First-principles data

Formula	System	Theory	Remark	Number of free electrons donated by each dopant atom
InSb (F-43m) with Sn on 6.25% of the In sites (9.0×10²⁰ cm⁻³)	periodic array of neutral dopants, at the undoped r2SCAN+rVV10 lattice, no spin-orbit coupling	TASK on r²SCAN geometries	not checked against measurements	1
cubic BN (F-43m) with S on 3.12% of the N sites (2.7×10²¹ cm⁻³)	periodic array of neutral dopants, at the undoped r2SCAN lattice, no spin-orbit coupling	DFT (r2SCAN)	not checked against measurements	1